Cr$_{2}$K$_{2}$HAsO$_{10}$ (P3$_{2}$) | r²SCAN | number of 4s electrons per arsenic atom in filled states 0.5 | As 4s-band center vs. VBM (occupied states) -8.96 eV | number of 4p electrons per arsenic atom in filled states 1.2 | As 4p-band center vs. VBM (occupied states) -4.91 eV | number of 2p electrons per oxygen atom in filled states 4.7 | O 2p-band center vs. VBM (occupied states) -2.03 eV
Cr3RhN (Pm-3m) | r²SCAN | number of 3d electrons per chromium atom in filled states 4.8 | chromium 3d band centre (filled states only, Fermi level at zero) -2.35 eV | number of 4d electrons per rhodium atom in filled states 8.4 | rhodium 4d band centre (filled states only, Fermi level at zero) -2.41 eV | number of 2p electrons per nitrogen atom in filled states 4.2 | nitrogen 2p band centre (filled states only, Fermi level at zero) -6.04 eV
Au2TeSe (Cm, monoclinic) | r²SCAN+rVV10 | number of 5d electrons per gold atom in filled states 9.5 | gold 5d band centre (filled states only, Fermi level at zero) -4.18 eV | number of 5s electrons per tellurium atom in filled states 1.9 | tellurium 5s band centre (filled states only, Fermi level at zero) -11.76 eV | number of 5p electrons per tellurium atom in filled states 4.2 | tellurium 5p band centre (filled states only, Fermi level at zero) -3.50 eV
In$_{2}$Ca$_{3}$Si$_{3}$O$_{12}$ garnet | r²SCAN | number of 5s electrons per indium atom in filled states 0.5 | In 5s-band center vs. VBM (occupied states) -5.35 eV | number of 5p electrons per indium atom in filled states 0.7 | In 5p-band center vs. VBM (occupied states) -3.57 eV | number of 3p electrons per silicon atom in filled states 0.9 | Si 3p-band center vs. VBM (occupied states) -3.63 eV
Sc3ZrC2Sb2 (P3m1) | r²SCAN | number of 5p electrons per antimony atom in filled states 3.6 | antimony 5p band centre (filled states only, Fermi level at zero) -3.33 eV
Ba$_{3}$Se$_{4}$I$_{2}$ (C2/c) | r²SCAN+rVV10 | number of 5p electrons per barium atom in filled states 6.0 | Ba 5p-band center vs. VBM (occupied states) -12.61 eV | number of 4p electrons per selenium atom in filled states 4.8 | Se 4p-band center vs. VBM (occupied states) -2.03 eV | number of 5p electrons per iodine atom in filled states 5.7 | I 5p-band center vs. VBM (occupied states) -2.24 eV
PrAg2Si2 (I4/mmm) | r²SCAN | number of 5d electrons per praseodymium atom in filled states 2.3 | praseodymium 5d band centre (filled states only, Fermi level at zero) -2.63 eV | number of 4d electrons per silver atom in filled states 9.7 | silver 4d band centre (filled states only, Fermi level at zero) -5.62 eV | number of 3p electrons per silicon atom in filled states 3.2 | silicon 3p band centre (filled states only, Fermi level at zero) -3.34 eV
C$_{16}$H$_{2}$Br$_{2}$F$_{10}$N$_{4}$ (P$\bar{1}$) | r²SCAN+rVV10 | number of 2p electrons per carbon atom in filled states 2.2 | C 2p-band center vs. VBM (occupied states) -5.76 eV | number of 1s electrons per hydrogen atom in filled states 0.7 | H 1s-band center vs. VBM (occupied states) -5.75 eV | number of 2p electrons per nitrogen atom in filled states 3.5 | N 2p-band center vs. VBM (occupied states) -3.48 eV